Compound & Space group & Method & Result \\
\hline
hexagonal Ni8PdAu3 & P-6m2, No. 187 & LAK & magnetic moment per atom 0.57 Bohr magnetons per atom \\
orthorhombic Mn2Fe3Sn3 & Pmmm, No. 47 & DFT (r2SCAN) & formation energy per atom 0.14 eV/atom \\